DFT results

r²SCAN+rVV10 predicts that Ta₂N (11-2-1) [P-31m] grown on BeSiN₂ (100) [Pna2₁] has a shortest interfacial contact distance of 2.04 Å and an interface dipole potential step ΔV of -0.303 eV.

r²SCAN+rVV10 predicts that monolayer MoSi₂N₄ in contact with Ti (10-10) has an unrelaxed separation energy per unit area of 0.781 J m-2, an equilibrium interlayer distance deq of 2.31 Å, a work function Φ of the contact of 3.97 eV and a vacuum level shift on adding the 2D layer of -0.552 eV.

r²SCAN+rVV10 predicts that Fm-3m HfC(100) on Fm-3m NaF(100), fit 2 (remark: this method failed a lab check: work of separation) has an interfacial work of separation of 0.342 J m-2.

r²SCAN+rVV10 predicts that P6/mmm SrPd5(10-10) on R-3m KNdS2(10-14) (remark: this method failed a lab check: work of separation) has an interfacial work of separation of 1.28 J m-2.

r2SCAN predicts that Mo3Sn on amorphous SiO2 (remark: a learned potential made the glass) has a metal gate effective work function of 4.09 eV, a vacuum WF of the gate electrode with the dielectric removed of 4.35 eV and an unrelaxed interfacial separation energy per unit area of 0.216 J m-2.

r²SCAN+rVV10 with HSE06 band edges predicts that a LiO (10-12) [P6₃/mmc]/SnO₂ (100) [P4₂/mnm] stack has an Ev(film) - Ev(substrate) of 0.691 eV and an Ec(film) - Ec(substrate) of 2.20 eV.

r²SCAN+rVV10 with HSE06 band edges gives Pnma LaAsTe(100) on Fm-3m CaS(100), fit 2 an Ev(film) - Ev(substrate) of 2.76 eV and an Ec(film) - Ec(substrate) of -0.178 eV.

r2SCAN gives Mo in the Cu matrix a change in stacking fault energy per unit solute concentration of 0.808 mJ/m² per at.%, a γSF of the pure metal of 51.1 mJ/m² and a solute misfit volume of 5.63 Å³.

r²SCAN+rVV10 predicts that Au (110) [Fm-3m] grown on Nb (110) [Im-3m] has an interfacial work of separation of 4.02 J m-2, a shortest interfacial contact distance of 2.74 Å and a ΔΦ (film relative to the substrate) of 0.325 eV.

r²SCAN+rVV10 with HSE06 band edges predicts that an AlInN₂ (010) [Pmc2₁] [wurtzite (10-10)]/YScO₃ (110) [Pnma] stack has an Ev(film) - Ev(substrate) of 2.00 eV and an Ec(film) - Ec(substrate) of -1.79 eV.

r²SCAN+rVV10 predicts that Bi₄Ge₃O₁₂ (100) [I-43d] grown on Rb₂O (100) [Fm-3m] has an interfacial work of separation of 1.05 J m-2, a shortest interfacial contact distance of 2.06 Å and an interface dipole potential step ΔV of 3.57 eV.

r²SCAN+rVV10 with HSE06 band edges predicts that monolayer MoS2 on Zn(10-10) (remark: this method failed a lab check: a barrier's change between two contacts, against spectra) has a Schottky barrier height for electrons of 0.495 eV and a Schottky barrier height for holes of 1.58 eV.

r²SCAN+rVV10 with HSE06 band edges gives a KCl (100) [Fm-3m]/AlGaAs₂ (100) [P-4m2] [zincblende (110)] stack an Ev(film) - Ev(substrate) of -2.78 eV and an Ec(film) - Ec(substrate) of 2.06 eV.

r²SCAN+rVV10 gives the interface between Ir (111) and corundum-structured Ga₂O₃ (0001) (remark: this method failed a lab check: a work of adhesion's change between two substrates) an interfacial work of separation of 1.31 J m-2, a min(W_sep, 2γ_metal) of 1.31 J m-2 and a θc of 123 degrees.

r²SCAN+rVV10 predicts that the interface between Ta (110) and CaF₂ (110) (remark: this method failed a lab check: a work of adhesion's change between two substrates) has an interfacial work of separation of 0.760 J m-2, a min(W_sep, 2γ_metal) of 0.765 J m-2 and a θc of 137 degrees.

r²SCAN+rVV10 with HSE06 band edges gives R-3 CaSnO3(0001) on Pnma YScO3(110) an Ev(film) - Ev(substrate) of -0.693 eV and an Ec(film) - Ec(substrate) of -2.19 eV.